Simulation summary

Q: What does PET-OMAD-S (machine-learned potential) give for the WC-type NbN (11-20) surface (8.8 Å film)?
A: The E_surf is 2.82 J/m².